First-principles data

When CsHf2Cl9 (P2/c) is calculated with GW (G0W0@r2SCAN), the calculated VBM–CBM gap is 6.77 eV.
We ran r2SCAN, against HSE06's band edges on Cd in an interstitial position (Cd_i) in SrMg2O3 (Immm) and found that its donor energy level below the bottom of the conduction band is 2.04 eV, its acceptor ionization energy ΔEA from the valence band edge is 4.49 eV and its depth ΔE of the deepest defect level from the closer of Ec and Ev is 2.10 eV.
When the (010) surface of SiTe (Cmc21) is calculated with r2SCAN+rVV10, the electron affinity at the semilocal level is 3.75 eV and the VBM depth below vacuum (semi-local functional) is 4.54 eV.
We ran DFT (r2SCAN) on FePd7 (I4/mmm) and found that its heat of formation is -0.11 eV per atom.